With LAK on r2SCAN geometries, we obtain for a Ga atom (neighbours O at 1.81, 1.85 and 1.86 Å; H at 1.57 Å; nearest metal Zn at 3.10 Å; 1.57 Å from the defect) at an O vacancy holding two H (charge +1; as two H on metals; the missing O was bonded to 2 Ga and 2 Zn; nearest metals Ga at 2.0 Å, Zn at 2.0 Å, Zn at 2.3 Å, Ga at 2.4 Å and Ga at 3.3 Å) in Ga-Zn-O in the amorphous phase (Ga:Zn at. ratio 5:1) (remark: a learned potential made the glass; the isotropic part lacks core polarization; this form is never the stable one in HSE06) an isotropic average Tr(A)/3 of the ⁶⁹Ga hyperfine tensor of 141 MHz, a ⁶⁹Ga hyperfine tensor eigenvalue closest to zero of 130 MHz, a principal ⁶⁹Ga hyperfine coupling constant of intermediate magnitude of 131 MHz and a gallium-69 principal hyperfine parameter A of largest magnitude of 161 MHz.
Calculations on a Ga atom (neighbours O at 1.88, 1.88, 1.96 and 2.00 Å; nearest metal In at 3.00 Å; 2.04 Å from the defect) at an O vacancy (charge +1; the missing O was bonded to 1 In and 2 Ga; nearest metals In at 2.0 Å, Ga at 2.0 Å, Ga at 3.1 Å, Ga at 3.1 Å and Ga at 3.5 Å) in In-Ga-O in the amorphous phase (In:Ga at. ratio 1:5) with LAK on r2SCAN geometries (remark: not checked against measurements; a learned potential made the glass; the isotropic part lacks core polarization; this form is never the stable one in HSE06) yield an isotropic average Tr(A)/3 of the ⁶⁹Ga hyperfine tensor of 994 MHz, a ⁶⁹Ga hyperfine tensor eigenvalue closest to zero of 951 MHz, a principal ⁶⁹Ga hyperfine coupling constant of intermediate magnitude of 952 MHz and a gallium-69 principal hyperfine parameter A of largest magnitude of 1079 MHz.
Calculations on a Ga atom (neighbours O at 1.88, 1.89, 1.94, 1.95 and 1.99 Å; nearest metal Ga at 2.90 Å; 2.34 Å from the defect) at interstitial H (charge 0; as H on metal; nearest metals Ga at 1.8 Å, Ga at 2.3 Å, Ga at 2.7 Å, Ga at 3.0 Å and Ga at 3.0 Å) in amorphous Ga₂O₃ with r²SCAN (remark: a learned potential made the glass; this method's Ga and In couplings were 30 to 70% too small in two measured radicals; the isotropic part lacks core polarization; this form is never the stable one in HSE06) yield an isotropic average Tr(A)/3 of the ⁶⁹Ga hyperfine tensor of -31.1 MHz, a ⁶⁹Ga hyperfine tensor eigenvalue closest to zero of -25.6 MHz, a principal ⁶⁹Ga hyperfine coupling constant of intermediate magnitude of -33.6 MHz and a gallium-69 principal hyperfine parameter A of largest magnitude of -34.1 MHz.
Calculations on a Ga atom (neighbours O at 1.83, 1.85 and 1.89 Å; nearest metal Ga at 2.90 Å; 1.66 Å from the defect) with the most spin in its sphere at an O vacancy (charge +1; the missing O was bonded to 2 Ga and 1 Zn; nearest metals Ga at 1.7 Å, Ga at 1.9 Å, Zn at 2.3 Å, Ga at 3.6 Å and In at 3.8 Å) in a-InGaZnO₄ (low density, 4.75 g/cc) with HSE06 on r2SCAN geometries (remark: not checked against measurements; a learned potential made the glass; this method's Ga and In couplings were 30 to 70% too small in two measured radicals; the isotropic part lacks core polarization; this form is never the stable one in HSE06) yield an isotropic average Tr(A)/3 of the ⁶⁹Ga hyperfine tensor of 1057 MHz, a ⁶⁹Ga hyperfine tensor eigenvalue closest to zero of 1005 MHz, a principal ⁶⁹Ga hyperfine coupling constant of intermediate magnitude of 1007 MHz and a gallium-69 principal hyperfine parameter A of largest magnitude of 1160 MHz.
With HSE06 on r2SCAN geometries, we obtain for a Ga atom (neighbours O at 1.85, 1.85 and 1.85 Å; nearest metal Zn at 3.01 Å; 2.0 Å from the defect) with the most spin in its sphere at an O vacancy (charge +1; the missing O was bonded to 3 Ga; nearest metals Ga at 1.8 Å, Ga at 2.0 Å, Ga at 2.1 Å, Zn at 3.3 Å and Zn at 3.6 Å) in Ga-Zn-O in the amorphous phase (Ga:Zn at. ratio 1:1) (remark: not checked against measurements; a learned potential made the glass; this method's Ga and In couplings were 30 to 70% too small in two measured radicals; the isotropic part lacks core polarization; this form is never the stable one in HSE06) an isotropic average Tr(A)/3 of the ⁶⁹Ga hyperfine tensor of 2107 MHz, a ⁶⁹Ga hyperfine tensor eigenvalue closest to zero of 2032 MHz, a principal ⁶⁹Ga hyperfine coupling constant of intermediate magnitude of 2033 MHz and a gallium-69 principal hyperfine parameter A of largest magnitude of 2256 MHz.
With r²SCAN, we obtain for a Ga atom (neighbours O at 1.86, 1.88, 1.93 and 1.97 Å; nearest metal Ga at 2.77 Å; 2.04 Å from the defect) at an O vacancy (charge +1; the missing O was bonded to 2 Ga and 2 Zn; nearest metals Ga at 1.8 Å, Ga at 2.0 Å, Zn at 2.5 Å, Zn at 2.5 Å and Zn at 2.8 Å) in Ga-Zn-O in the amorphous phase (Ga:Zn at. ratio 2:1) (remark: not checked against measurements; a learned potential made the glass; this method's Ga and In couplings were 30 to 70% too small in two measured radicals; the isotropic part lacks core polarization; this form is never the stable one in HSE06) an isotropic average Tr(A)/3 of the ⁶⁹Ga hyperfine tensor of 699 MHz, a ⁶⁹Ga hyperfine tensor eigenvalue closest to zero of 671 MHz, a principal ⁶⁹Ga hyperfine coupling constant of intermediate magnitude of 673 MHz and a gallium-69 principal hyperfine parameter A of largest magnitude of 753 MHz.